First-principles data

Ag3MoBr2Cl6 (C2/m)
functional: r²SCAN+U+rVV10
zz component of the Mo electric-field-gradient tensor in its principal axis system: -0.87 ×10²¹ V/m²
EFG asymmetry parameter η at the Mo site: 0.94
Mo NQCC (absolute value): 0.463 MHz
highest Mo NQR frequency: 0.124 MHz
zz component of the Br electric-field-gradient tensor in its principal axis system: -34.2 ×10²¹ V/m²
EFG asymmetry parameter η at the Br site: 0.35